First-principles data

At the MACE-MPA-0 (machine-learned potential) level, a Cl$_\text{S}$ center (site 1 of 2) in Ag$_{2}$Al$_{2}$S$_{3}$Te (space group C2) (on 1 of 12 sublattice sites) shows a substitutional energy of 0.3 eV.
According to PBEsol, a neutral V$_\text{Al}$ center (site 3 of 3) in Sc$_{3}$Ga$_{2}$Al$_{3}$N$_{8}$ (space group P3m1) (64-atom supercell) (remark: doubtful: the moment doesn't fit the electron count, so bands are partly filled on this k-mesh) has a total magnetization of the cell of 1.969 Bohr magnetons and a maximum spin magnetic moment on a single atom of 0.410 Bohr magnetons.